Compound  System  Theory  Remark  Result
MoF5-then-SiH3CH3 thermal ALD of MoSi2 on Mo/Si-terminated tetragonal MoSi2 (110)  doses: 10 Pa for 2 s then 100 Pa for 10 s, with 5 s purges  a mean-field microkinetic model on RPBE//rev-vdW-DF2 (worse than guessing on published processes)  this model missed its lab check; growth from the precursor alone may be false; saturation is unsure, as dense layers rebuild the surface; no growth of MoSi2, with solid C favoured; that may be false, as this functional puts deposition too far uphill  net growth per cycle (GPC) of Mo at 100 °C 0.027 atoms/nm²; net growth per cycle (GPC) of Si at 100 °C 0.0051 atoms/nm²; net growth per cycle (GPC) of Mo at 200 °C 0.00 atoms/nm²; net growth per cycle (GPC) of Si at 200 °C 0.00 atoms/nm²
thermal ALD cycle MoI4 → purge → SiH3Cl → purge for Mo5Si3 on the Si-terminated (110) surface of Mo5Si3  doses: 10 Pa for 2 s then 100 Pa for 10 s, with 5 s purges  a mean-field microkinetic model on rev-vdW-DF2 (worse than guessing on published processes)  this model missed its lab check; growth from the precursor alone may be false; some by-products' volatility is assumed; by-products leave only because the model's crowding weakens their binding; unlimited, CVD-like growth from an endless supply of gas, off the film's composition; the outcome rests on a by-product's vapour pressure, which is very unsure  net growth per cycle (GPC) of Mo at 400 °C 0.25 atoms/nm²; net growth per cycle (GPC) of Si at 400 °C 0.50 atoms/nm²